DFT results

GGA-PBEsol predicts that NaLiH4N2 (Fdd2) has a formation energy of -0.48 eV/atom. GGA-PBEsol gives B20 MnGe(001) surface (7.1 Å thick) a net magnetic moment of 1.23 μB/atom. GGA-PBE gives MgInAlO4 (R3m) a formation energy of -2.37 eV/atom. GGA-PBE gives BeK₄PAs(112̄0) surface (R3m, no. 160) (5.7 Å thick) an electron affinity of 1.47 eV.